r²SCAN gives YPd9Zn2 (P4/mmm) a resistivity–mean free path product along the worst axis of 16.5 ×10⁻¹⁶ Ω m².
r²SCAN predicts that ScVC2 (P63/mmc) has a resistivity–mean free path product along the worst axis of 21.0 ×10⁻¹⁶ Ω m².
r²SCAN predicts that Hf10NbAlSb4 (I422) has a resistivity–mean free path product along the worst axis of 31.8 ×10⁻¹⁶ Ω m².
r²SCAN predicts that Ca2Pd2Pt2As3 (I-4m2) has a resistivity–mean free path product along the worst axis of 48.5 ×10⁻¹⁶ Ω m².
r²SCAN gives Ca3Zn4Ge4 (Immm) a resistivity–mean free path product along the worst axis of 117 ×10⁻¹⁶ Ω m².
r²SCAN gives ScHf2Fe4Si4 (C2/m) a resistivity–mean free path product along the worst axis of 110 ×10⁻¹⁶ Ω m².
r2SCAN+rVV10 gives AgVTe4 (C2/m) a resistivity–mean free path product along the worst axis of 178 ×10⁻¹⁶ Ω m².
r²SCAN predicts that CaAg4P2 (R-3m) has a resistivity–mean free path product along the worst axis of 139 ×10⁻¹⁶ Ω m².
r²SCAN gives CuZn2GeSe4 (I-42m) a resistivity–mean free path product along the worst axis of 108 ×10⁻¹⁶ Ω m².
r²SCAN gives BaLa8Co4 (I4/m) a resistivity–mean free path product along the worst axis of 48.7 ×10⁻¹⁶ Ω m².
r²SCAN predicts that Ba3ZnAl4 (Pmmn) has a resistivity–mean free path product along the worst axis of 107 ×10⁻¹⁶ Ω m².
r²SCAN predicts that Ba2PdPt3Ge4 (P-4m2) has a resistivity–mean free path product along the worst axis of 50.9 ×10⁻¹⁶ Ω m².